DFT results

Au$_{2}$B$_{2}$S$_{2}$SeTe (C2, no. 5) by r²SCAN+SOC -> cell volume per atom 18.9 A^3/atom